Simulation summary

## SiH2(NHtBu)2 adsorbed on Si(110), with one H on each top Si atom, non-dissociative adsorption, θ = 0.60 nm⁻²
r²SCAN+rVV10 results
shortest nonbonded H···H distance between adsorbate and surface: 2.19 Å

## acetylacetone (enol) adsorbed on diamond(111), with one H on each top C atom, non-dissociative adsorption, θ = 1.14 nm⁻²
r²SCAN+rVV10 results
shortest nonbonded H···H distance between adsorbate and surface: 2.32 Å